{"formula": "YIr2O6", "case": "(11-20) film, about 10 Å thick (on the ordered crystal's own axes)", "xc": "HSE06", "remark": "not the ground state", "net spin moment [μ_B/atom]": 0.11}
{"formula": "(0 1 0) monoclinic CrPd₂Au₆ surface", "sg": "C2/m, #12", "case": "7.9 Å thick film", "xc": "TASK", "remark": "not the ground state", "net spin moment [μ_B/atom]": 0.53}
{"formula": "CoNi2Zn", "sg": "P4/mmm", "xc": "N12", "net spin moment [μ_B/atom]": 0.56}
{"formula": "RuCoCu4Au3", "sg": "Imm2", "xc": "r2SCAN", "net spin moment [μ_B/atom]": 0.44}
{"formula": "trigonal KLiMnCl₆", "sg": "P312, #149", "xc": "r2SCAN", "net spin moment [μ_B/atom]": 0.33}
{"formula": "monoclinic Co₂AlSi", "sg": "P2₁, #4", "xc": "LDA", "net spin moment [μ_B/atom]": 0.07}
{"formula": "tetragonal MnNiCu₂", "sg": "I4̄m2, #119", "xc": "PBEsol", "net spin moment [μ_B/atom]": 0.99}
{"formula": "(0 1 0) orthorhombic FePd₅ surface", "sg": "Cmmm, #65", "case": "11.4 Å thick film", "xc": "r2SCAN", "net spin moment [μ_B/atom]": 0.88}